First-principles data

Compound  Space group  Case  Functional  Remark  E_vac − E_CBM [eV]
ordered SnPtS3.5Se0.5  #8  freestanding sheet, N = 2 layers  optB88-vdW  doubtful  5.20
GaS  #186  freestanding sheet, layer number N = 1  PBEsol+D3  -  3.70
InAl2As3  P3m1  (11-20) surface, 8.3 Å film  PBE  -  4.01
ordered Mg0.5Zn0.5Se(11-20)  #160  d_slab = 4.1 Å  r2SCAN  -  3.09